{"compound": "Mo(PhEt)2 adsorbed on Mo(110) precovered with 4.6 NH per nm²", "system": "1.75 nm² cell, PhEt: ethylbenzene", "method": "rev-vdW-DF2", "remark": "this method missed its lab check on clean surfaces", "ΔE_ads (negative for stable adsorption) [eV]": -1.40, "ΔE_ads relative to the clean surface (positive = weaker adsorption) [eV]": 0.80}
{"compound": "adsorbed CH3CH2I on Me-amd-precovered (2.5 nm⁻²) Rh(111)", "system": "1.57 nm² cell, Me-amd: N,N'-dimethylacetamidinate", "method": "optB88-vdW//rev-vdW-DF2", "remark": "the same calculation in rev-vdW-DF2 missed its lab check on clean surfaces", "ΔE_ads (negative for stable adsorption) [eV]": -1.10}